DFT results

HSE06 (partly with r2SCAN force constants) + T-matrix and Boltzmann transport predicts that Ga_Mg in periclase (MgO) (charge +1, no free-carrier scattering, 1e20 defects/cm³) (remark: the same calculation in r2SCAN missed its lab check on dopants that give free carriers) has a mean inverse phonon lifetime at 2 THz from the defect mass difference alone of 0.40 ns⁻¹, a mean inverse phonon lifetime at 3 THz from the defect mass difference alone of 3.1 ns⁻¹, a mean inverse phonon lifetime at 4 THz from the defect mass difference alone of 20 ns⁻¹, a mean inverse phonon lifetime at 6 THz from the defect mass difference alone of 170 ns⁻¹, a mean inverse phonon lifetime at 8 THz from the defect mass difference alone of 35 ns⁻¹ and a mean inverse phonon lifetime at 12 THz from the defect mass difference alone of 19 ns⁻¹.
r2SCAN + T-matrix and Boltzmann transport predicts that Ca on Al's site in wurtzite AlN (P63mc) (charge -1, no free-carrier scattering, 1e20 defects/cm³) (remark: this method missed its lab check on dopants that give free carriers) has a mean inverse phonon lifetime at 2 THz from the defect mass difference alone of 0.028 ns⁻¹, a mean inverse phonon lifetime at 3 THz from the defect mass difference alone of 0.16 ns⁻¹, a mean inverse phonon lifetime at 4 THz from the defect mass difference alone of 0.58 ns⁻¹, a mean inverse phonon lifetime at 6 THz from the defect mass difference alone of 5.8 ns⁻¹, a mean inverse phonon lifetime at 8 THz from the defect mass difference alone of 23 ns⁻¹ and a mean inverse phonon lifetime at 12 THz from the defect mass difference alone of 19 ns⁻¹.